Computed values

When bulk CoAsS (cobaltite, Pca21) is measured, the band gap is 0.5 eV. When the (010) surface plane of cobaltite (cobalt arsenide sulfide) (5.5 Å thin film) is calculated with PBEsol+DMFT, the theoretical band gap E<sub>g</sub> is 0.00 eV.
We ran DFT (r2SCAN) on Rh<sub>4</sub>Ru [#12] and found that its D(E) averaged from about 0.4 eV below to about 0.4 eV above E<sub>F</sub> is 1.179 states/eV per atom.
When ordered Mg<sub>0.25</sub>Cd<sub>0.75</sub>TiN<sub>2</sub> [#1] is calculated with DFT (PBEsol), the electron band mass is 1.50 mₑ.
We ran hybrid DFT (HSE06) on the (100) surface plane of CuZrGeAs [#129] (3.7 Å thin film) (remark: doubtful: it includes the strain energy of another functional's geometry) and found that its surface energy γ is 1.38 J/m2.
We ran HSEsol on the (100) surface of MgCdZn3Te5 [Imm2] (8.8 Å film) and found that its valence band maximum below the vacuum level is 5.85 eV.
We ran r²SCAN+rVV10 on a neutral Hf vacancy (V<sub>Hf</sub>) (site 2 of 2) in ordered Hf<sub>0.6</sub>Zr<sub>0.4</sub>C [#139] (50 atoms/cell) and found that its D(E) averaged from about 0.4 eV below to about 0.4 eV above E<sub>F</sub> is 0.220 states/eV per atom.
When VMoO<sub>5</sub> (vanadyl molybdate) [#85] is calculated with PBEsol+DMFT, the largest long-lived d-shell local moment in the paramagnetic state is 0.830 μB and the largest instantaneous d-electron local moment is 1.592 μB.
We ran PBEsol+DMFT on Al<sub>3</sub>CuNiCo [#99] and found that its largest long-lived d-shell local moment in the paramagnetic state is 0.258 μB, its largest instantaneous d-electron local moment is 1.334 μB and its quasiparticle mass enhancement 1/Z is 1.405.
We ran MVS on Pd substituting for Co (4-fold site) in Co5B2P [Fmmm] (1 in 20) and found that its D(E) averaged from about 0.4 eV below to about 0.4 eV above E<sub>F</sub> is 0.843 states/eV per atom, its spin polarization near the Fermi level is -59.25 %, its net magnetic moment of the simulation cell (spin only) is 21.88 μB and its maximum site-projected spin moment is 1.351 μB.
We ran DFT (r2SCAN) on a sheet of SnAsSe3 [R3m] (2 layers) and found that its D(E) averaged from about 0.2 eV below to about 0.2 eV above E<sub>F</sub> is 0.489 states/eV per atom.
We ran rev-vdW-DF2 on a two-dimensional crystal of ordered W<sub>0.5</sub>Mo<sub>0.5</sub>TeS<sub>0.5</sub>Se<sub>0.5</sub> and found that its mixing energy relative to isostructural WMoS<sub>3</sub>Se and WMoTe<sub>3</sub>Se sheets is 5.350 meV atom⁻¹.
We ran r²SCAN+D3(BJ)-ATM on the (100) surface plane of PtK<sub>2</sub>RbO<sub>4</sub> [#119] (9.5 Å thin film) (remark: doubtful: it includes the strain energy of another functional's geometry) and found that its surface energy γ is 0.68 J/m2.
When a two-dimensional crystal of RhSbS<sub>3</sub> [#11] (1-layer slab) is calculated with r²SCAN+D3(BJ), the cleavage energy E<sub>cl</sub> is 0.35 J/m2.
We ran DFT (r2SCAN) on the (100) surface plane of Pd<sub>2</sub>BaSb<sub>2</sub> [#129] (9.4 Å thin film) and found that its surface energy γ is 0.67 J/m2.
When a Li-on-Mg substitution (Li<sub>Mg</sub>) (13-fold site) in InCuMg<sub>4</sub> [#15] (1 out of 16) is calculated with DFT (r2SCAN), the D(E) averaged from about 0.4 eV below to about 0.4 eV above E<sub>F</sub> is 0.333 states/eV per atom.
We ran vdW-DF2 on TiScMgS<sub>4</sub> [#74] and found that its D(E) averaged from about 0.4 eV below to about 0.4 eV above E<sub>F</sub> is 0.408 states/eV per atom, its spin polarization near the Fermi level is 74.18 % and its maximum site-projected spin moment is 0.806 μB.
We ran hybrid DFT (HSE06) on Mo substituting for Ti (site 2 of 3) in Ti4Pt3 [R-3] (1 in 16) and found that its D(E) averaged from about 0.4 eV below to about 0.4 eV above E<sub>F</sub> is 0.596 states/eV per atom.
When MoNbTa<sub>2</sub>S<sub>8</sub> [#25] is calculated with DFT (LDA), the D(E) averaged from about 0.4 eV below to about 0.4 eV above E<sub>F</sub> is 0.567 states/eV per atom.
We ran r²SCAN+SOC on a B-on-C substitution (B<sub>C</sub>) (next to 6 Nb) in NbTiCAs [#164] (1 out of 8) and found that its substitution energy is 0.07 eV.
We ran HLE16 on ordered FeSi<sub>1.5</sub>Ge<sub>2.5</sub>As<sub>1.5</sub>P<sub>2.5</sub> [#1] and found that its median energy of optical transitions is 3.235 eV.
We ran hybrid DFT (HSE06) on ordered Cd<sub>0.25</sub>Hg<sub>0.5</sub>Zn<sub>0.25</sub>S [#156] and found that its average volume per atom is 24.3 A^3/atom.
We ran hybrid DFT (HSE06) on the (11-20) surface plane of BiCa<sub>2</sub>Sb [#160] (9.8 Å thin film) and found that its conduction band minimum below the vacuum level is 3.82 eV.
We ran hybrid DFT (HSE06) on the (11-20) surface of In4AlN3P2 [R3m] (5.5 Å film) (remark: doubtful: it includes the strain energy of another functional's geometry) and found that its surface energy γ is 0.60 J/m2.
We ran r²SCAN+SOC on SnPt<sub>5</sub> [#12] (remark: doubtful: it includes the strain energy of another functional's geometry) and found that its formation energy from the elements is -0.19 eV per atom.
We ran DFT (LDA) on a (11-20)-oriented film of CoFeMn<sub>2</sub> (thickness ~7 Å, Cr replacing the outermost Mn atoms) (remark: doubtful) and found that its D(E) averaged from about 0.2 eV below to about 0.2 eV above E<sub>F</sub> is 1.472 states/eV per atom, its spin polarization near the Fermi level is -2.35 % and its maximum site-projected spin moment is 2.825 μB.
We ran DFT (r2SCAN) on the (110) surface plane of AgAu<sub>8</sub>Pd<sub>2</sub> [#12] (7.8 Å thin film) and found that its D(E) averaged from about 0.2 eV below to about 0.2 eV above E<sub>F</sub> is 0.271 states/eV per atom.
When Rh<sub>5</sub>Mg<sub>2</sub>B<sub>2</sub>Ge [#127] is calculated with SG4, the D(E) averaged from about 0.4 eV below to about 0.4 eV above E<sub>F</sub> is 0.230 states/eV per atom.
We ran AM05 on Si substituting for N in Cu3N [Pm-3m] (11.1% Si) (remark: doubtful: the moment doesn't fit the electron count, so bands are partly filled on this k-mesh) and found that its net magnetic moment of the simulation cell (spin only) is 0.548 μB and its maximum site-projected spin moment is 0.062 μB.
When an As-on-vanadium substitution (As<sub>V</sub>) in L10 IrV (1 out of 16) is calculated with DFT (r2SCAN), the substitution energy is 1.07 eV.
When AgPd<sub>2</sub>B [#160] is calculated with BEEF-vdW, the D(E) averaged from about 0.4 eV below to about 0.4 eV above E<sub>F</sub> is 0.231 states/eV per atom.
We ran TM on an As-on-O substitution (As<sub>O</sub>) (2-fold site) in CuSiO<sub>3</sub> (copper(II) metasilicate) [#51] (1 out of 24) (remark: not the ground state; doubtful: it includes the strain energy of another functional's geometry) and found that its substitution energy is 5.60 eV.
We ran SevenNet-l3i5 (machine-learned potential) on ordered Cd<sub>0.4</sub>Hg<sub>0.4</sub>Zn<sub>0.2</sub>Te [#119] and found that its incompressibility is 35 GPa.